an S vacancy with added NH near the interface of amorphous HfO2 on monolayer MoS2, 1.5 Å into the monolayer MoS2 from interface 1 by HSE06+D3(BJ) (remark: one site in one model; shallow levels aren't counted; the passivant doesn't stay bonded at the defect; includes a wider rearrangement of the stack) -> lowest-energy charge state when the Fermi level lies at the monolayer MoS2 valence-band edge 2 e, energetically favored charge state for a Fermi energy at the bottom of the conduction band of single-layer MoS2 0.00 e
V_N+H near the h-BN/1L-MoS2 interface, 1.8 Å into the h-BN from interface 1 by HISS (remark: one site in one model; shallow levels aren't counted; includes a wider rearrangement of the stack; its depth differs with its charge) -> lowest-energy charge state when the Fermi level lies at the monolayer MoS2 valence-band edge 2 e, energetically favored charge state for a Fermi energy at the bottom of the conduction band of single-layer MoS2 0.00 e